Calculated properties

crystal	system	theory	remark	result
Mo(110) surface step *Mo(acac)2 → *Mo(CH3C(O)CC(CH3)O)(acac) + *H	acac: acetylacetonate	r2SCAN+rVV10//rev-vdW-DF2	this method puts whole depositions too far uphill	surface reaction energy ΔE, each adsorbate in its own cell -0.60 eV
*CH3C(CH3)NH2 → *CH3C(CH2)NH2 + *H over Rh(111)	-	optB88-vdW//rev-vdW-DF2	not checked against measurements	surface reaction energy ΔE, each adsorbate in its own cell -0.12 eV
Cl-terminated Si(001)-(2×1) except at the reaction site	reaction H* + H* → H2(g) (recombinative desorption) at the two atoms of one dimer (Si-H and Ge-H), in-plane supercell area 2.36 nm²	ωB97M-V//r2SCAN+rVV10	not checked against measurements; other bonds change too; the surface rearranged as it relaxed	reaction energy with products at infinite separation 2.02 eV; surface reaction energy excluding product desorption 1.86 eV; E_des of the gaseous product 0.16 eV
SiO2 glass with six Si atoms per OH group (represented by Si36O75H6)	reaction Si-OH + HCl → Si-Cl + H2O of one molecule with one Si-OH bond, lowest located in a site search for this bond type	PBE0-D3(BJ) on r2SCAN+rVV10 geometries	the same calculation in r2SCAN+rVV10 missed its lab check on reaction energies; the glass is a bond-switching model	reaction energy ΔE (from the isolated molecule and bare glass, byproduct released as gas, negative if favorable) 0.06 eV
TiN(111) + 1 ML O (next-layer N sites) + 1/3 ML H (on O)	reaction O-H* + Ru(EtCp)(NC4H4) → O-Ru(NC4H4)* + EtCpH (Ru(EtCp)(NC4H4) = (ethylcyclopentadienyl)(pyrrolyl)ruthenium), in-plane cell area 0.93 nm²	optB88-vdW//r2SCAN+rVV10	not checked against measurements	reaction energy to the adsorbed products, relative to the separated reactants 0.54 eV; ΔE, separated reactants → separated products 1.08 eV; product desorption energy 0.54 eV
β-Si3N4(0001) slab with coverages of 6.0 nm⁻² for Si-H and 6.0 nm⁻² for NH	reaction Si-H* + aniline → Si-NHPh* + H2, in-plane cell area 1.50 nm²	ωB97M-V//r2SCAN+rVV10	not checked against measurements	reaction energy to the adsorbed products, relative to the separated reactants -0.79 eV; ΔE, separated reactants → separated products -0.68 eV; product desorption energy 0.11 eV
amorphous SiOCN with 11% H (modelled as Si40O40N18C10H14)	reaction Si-C + H2O → Si-OH + H-C of one molecule with one Si-C bond, lowest found in a search over such bonds	rev-vdW-DF2 on r2SCAN+rVV10 geometries	the same calculation in r2SCAN+rVV10 missed its lab check on reaction energies; the glass is a bond-switching model	reaction energy relative to the gas-phase molecule and the pristine glass (negative = exothermic) -2.58 eV
a-Ta2O5 (4.7 OH/nm²)	reaction [C5H7O2]* + HfCl4 → Cl* + [C5H7O2]HfCl3* at a full inhibitor layer of acetylacetone (enol) (bound by Hacac + OH* → C5H7O2* + H2O; 3.1 per nm²), in-plane cell area 1.27 nm²	r2SCAN+rVV10	not checked against measurements; in the adsorbed product the ligand only bridges to the surface; one patch of a glass that a learned potential made; the slab has a lower form	reaction energy to the adsorbed products, relative to the separated reactants -1.22 eV
the reaction Si(CH3)(OC(CH3)(CHC(CH3)(O)))* → SiOC(CH3)(CHC(CH3)(O))* + CH3* on Cu(111)	-	optB88-vdW//rev-vdW-DF2	not checked against measurements	surface reaction energy ΔE, each adsorbate in its own cell 1.19 eV
clean W(110) surface	reaction [S]* + HfCp(NMe2)3 → NMe2* + [S]Hf(C5H5)(NMe2)2* (HfCp(NMe2)3 = (cyclopentadienyl)tris(dimethylamido)hafnium) at a full inhibitor layer of butanethiol (bound by BuSH → C4H9* + S* + ½ H2; 2.7 per nm²), in-plane cell area 1.48 nm²	optB88-vdW//r2SCAN+rVV10	not checked against measurements	reaction energy to the adsorbed products, relative to the separated reactants 0.12 eV; ΔE, separated reactants → separated products 2.95 eV
Pt(111) with 5.6×10¹⁴ Cl/cm² on its terrace	etch step *PtCl2 + *Cl → PtCl3(g) (the Pt is an adatom, and takes Cl from the terrace), 1.07 nm² slab cell	rev-vdW-DF2//r2SCAN+rVV10	not checked against measurements; its electronic state is in doubt	reaction energy excluding product desorption -0.09 eV; reaction energy to the most stable adsorbed product state found -0.26 eV
clean Ru(0001) surface	reaction TiCl4 → TiCl3* + Cl* at a full inhibitor layer of butanethiol (bound by BuSH → C4H9S* + ½ H2; 5.7 per nm²), less one molecule per cell,, in-plane cell area 1.57 nm²	optB88-vdW//r2SCAN+rVV10	not checked against measurements; the inhibitors move aside, over an unknown barrier	reaction energy to the adsorbed products, relative to the separated reactants -0.77 eV
CH3CH(CH3)NCHCNC(CH2)CH3* → CH3CH(CH3)NCHC* + CH3C(CH2)N* on Si-terminated NiSi2(111)	-	RPBE//rev-vdW-DF2	not checked against measurements	surface reaction energy ΔE, each adsorbate in its own cell -0.10 eV
SiHF2(ads) → SiHF(ads) + F(ads) on tetragonal MoSi2(110) (Mo/Si termination)	-	RPBE//rev-vdW-DF2	not checked against measurements	surface reaction energy ΔE, each adsorbate in its own cell 0.37 eV
the reaction Al(CH3CH(CH2)CH3)2(Me-amd)* → Al(CH3CH(CH2)CH3)(Me-amd)* + CH3CH(CH2)CH3* on Al-terminated RuAl(100)	Me-amd: N,N'-dimethylacetamidinate	r2SCAN+rVV10//rev-vdW-DF2	this method puts whole depositions too far uphill	surface reaction energy ΔE, each adsorbate in its own cell 0.12 eV
otherwise clean Ge(001)-2×1 with in-plane strain ε∥ = −1.5%	reaction SiH2* → SiH* + H* (decomposition of an adsorbed fragment; the group's H moves to a surface Ge atom that is bonded to its site) bridging neighbouring atoms of two dimers in one row (Ge and Ge), in-plane supercell area 2.48 nm²	rev-vdW-DF2//r2SCAN+rVV10	not checked against measurements	reaction energy (negative = exothermic) 0.47 eV; ΔEr to the product at the lowest-energy site found -0.11 eV
H-terminated Si(001)-(2×1) under −3.0% in-plane strain	reaction H* + H* → H2(g) (recombinative desorption) at the two atoms of one dimer (Si-H and Si-H), in-plane supercell area 2.22 nm²	r2SCAN+rVV10	not checked against measurements	reaction energy with products at infinite separation 2.20 eV; surface reaction energy excluding product desorption 2.15 eV; E_des of the gaseous product 0.06 eV
otherwise H-terminated 4H-SiC(0001) with bilayer steps	reaction H(g) + CH3* → CH4(g) (abstraction by a radical) at a surface C atom at a step's edge, H on an adjacent C, 2.62 nm² surface cell	HSE06-D3(BJ)//r2SCAN+rVV10	not checked against measurements	energy of reaction between isolated reactants and isolated products -1.22 eV
surface reaction TaCl5(ads) + AlI2(ads) → TaCl4(ads) + AlClI2(ads) on Al-terminated Al3Ta(110)	-	rev-vdW-DF2	this method puts whole depositions too far uphill; the program warned about an electronic state	surface reaction energy ΔE, each adsorbate in its own cell -1.37 eV
dehydrated surface of amorphous SiO2 bearing strained, exposed Si centers and 1.4 free OH groups per square nanometer	reaction SiHCl3 → SiCl3* + H*, in-plane cell area 1.45 nm²	optB88-vdW//r2SCAN+rVV10	not checked against measurements; one patch of a glass that a learned potential made; the slab has a lower form	reaction energy to the adsorbed products, relative to the separated reactants -1.69 eV
decomposition of chemisorbed or physisorbed CH3NCH2CHN(CH3)CH3 to surface-bound CH3NCH2CHN(CH2)CH3 and H on Ni/Si-terminated NiSi(111)	-	rev-vdW-DF2	not checked against measurements	surface reaction energy ΔE, each adsorbate in its own cell -0.17 eV
reaction Al(CH3)* → Al* + CH3* on Al/Sc-terminated Al3Sc(111) precovered with 9.5 C per nm²	slab cell with a surface area of 1.16 nm²	r2SCAN+rVV10//rev-vdW-DF2	this method puts whole depositions too far uphill; the surface itself rearranges; the layer rearranges into a higher form than its reference, and a lower one may exist; the layer rearranges into a lower form than its reference; an adsorbed state may be short-lived; the layer has a lower arrangement that the search missed; may include a further rebuilding of the surface; the products may have a lower form, or attract	surface reaction energy ΔE, each adsorbate in its own cell 1.10 eV
the reaction NH2* → NH* + H* on Si-terminated MnP-type RhSi(011) (axes b < a < c)	-	RPBE//rev-vdW-DF2	not checked against measurements	surface reaction energy ΔE, each adsorbate in its own cell 1.38 eV
a-HfO2 (6.7 OH/nm²)	reaction O-H* + Hf(MeCp)2Me2 → O-Hf(MeCp)2Me* + CH4 (Hf(MeCp)2Me2 = dimethylbis(methylcyclopentadienyl)hafnium), in-plane cell area 1.19 nm²	r2SCAN+rVV10	not checked against measurements; one patch of a glass that a learned potential made	reaction energy to the adsorbed products, relative to the separated reactants -2.70 eV; ΔE, separated reactants → separated products -2.42 eV; reaction energy from the separated reactants to the separated products, with the surface annealed -2.57 eV; product desorption energy 0.27 eV
hydroxylated hexagonal La2O3(0001) surface with 10.0 OH/nm²	reaction OH* + EtSH → SEt* + H2O (surface group's replacement), in-plane supercell area 1.20 nm²	r2SCAN+rVV10	not checked against measurements; the product isn't quite the equation's	energy of reaction between isolated reactants and isolated products -0.22 eV; ΔE_rxn from the separated reactants to the adsorbed products, prior to desorption -0.85 eV; E_des of the gaseous product 0.63 eV
amorphous HfSiO4	reaction Hf-O + H2 → Hf-H + H-O of one molecule with one Hf-O bond, at one 2.06 Å bond picked as typical, with the attacked Hf bonded to 6 O, and the leaving O to 3 Hf at angles of 111° and 115° to the bond	r2SCAN+rVV10	this method missed its lab check on reaction energies; a learned potential made the glass; other bonds change too; the search is unsure in glasses with a metal; the attacked bond doesn't fully break	reaction energy relative to the gas-phase molecule and the pristine glass (negative = exothermic) 1.22 eV
decomposition of chemisorbed or physisorbed NH3 to surface-bound NH2 and H on Al/Rh-terminated RhAl(110)	-	optB88-vdW//rev-vdW-DF2	not checked against measurements	surface reaction energy ΔE, each adsorbate in its own cell -0.13 eV
reaction C2* → 2 C* on Si-terminated C49-TiSi2(021) (axes a < c < b)	-	RPBE//rev-vdW-DF2	not checked against measurements	surface reaction energy ΔE, each adsorbate in its own cell -0.67 eV
H-covered Si(001)-2×1	reaction H* + H* → H2(g) (recombinative desorption) at the two atoms of one dimer (Si-H and Sn-H), in-plane supercell area 2.36 nm²	RPBE//r2SCAN+rVV10	not checked against measurements; the surface rearranged as it relaxed	reaction energy with products at infinite separation 1.04 eV; surface reaction energy excluding product desorption 1.06 eV; E_des of the gaseous product -0.02 eV
O2* → 2 O* on PF3-precovered Ir(111) (2.9 PF3/nm²)	slab cell with a surface area of 1.03 nm²	RPBE//rev-vdW-DF2	not checked against measurements	surface reaction energy ΔE, each adsorbate in its own cell -2.02 eV
a-SiBCN containing 8 at.% H (Si28B24N54C8H10 cell)	reaction B-C + NH3 → B-NH2 + H-C of one molecule with one B-C bond, at one 1.62 Å bond taken as typical, where the attacked boron bonds to 2 N and 1 C and the departing carbon to 3 B and 1 Si, making angles of 104°, 113° and 133° with the bond	r2SCAN+rVV10	this method missed its lab check on reaction energies; the glass is a bond-switching model; this glass's gap and easiest reactions may be those of defects	reaction energy relative to the gas-phase molecule and the pristine glass (negative = exothermic) -0.62 eV
F ligand loss on Al/Ni-terminated NiAl(110) (Al(CH3CH(CH2)CH3)F2* → Al(CH3CH(CH2)CH3)F* + F*)	-	optB88-vdW//rev-vdW-DF2	this method puts whole depositions too far uphill	surface reaction energy ΔE, each adsorbate in its own cell 0.77 eV